Simulation summary

formula	space group	theory	result
CsMnSbS$_3$	Cmcm, orthorhombic	r2SCAN+rVV10	separation of the two highest valence bands in the VBM spin channel 0.15 eV
SeI$_3$	C2/m, monoclinic	r2SCAN+rVV10	formation energy from the elements -0.01 eV per atom
Ba2Zn4In3Ga	P-4m2	r2SCAN	unscreened free-electron (Drude) plasma energy 5.23 eV; smallest eigenvalue of the unscreened plasma frequency tensor 4.56 eV; lowest plasmon excitation energy 10.57 eV; LSPR quality factor −ε′/ε″ (λ = 633 nm) 0.25; solar absorptance at zero transmittance 38 %; T$_{vis}$ of a 10 nm film 28 %
ZrPdIn	P$\bar{6}$2m, hexagonal	r2SCAN	cell volume per atom 19.4 Å3/atom
HfTi3Mn8	P3m1	r2SCAN	magnetic moment 0.00 μB/atom
BaTe$_5$	Cmmm, orthorhombic	r2SCAN+rVV10	mean Bader charge on barium atoms 1.40 e; mean Bader charge on tellurium atoms -0.28 e
Mo$_2$Co$_3$Si	P6$_3$/mmc, hexagonal	r2SCAN	reflectance (λ = 450 nm) 60 %; reflectance (λ = 550 nm) 62 %; reflectance (λ = 633 nm) 61 %; reflectance (λ = 650 nm) 60 %
ordered La$_3$AsTe$_{0.5}$S$_{1.5}$	C2/m, monoclinic	r2SCAN+rVV10	mean Bader charge on lanthanum atoms 1.59 e; mean Bader charge on arsenic atoms -1.78 e; mean Bader charge on tellurium atoms -1.36 e; mean Bader charge on sulfur atoms -1.54 e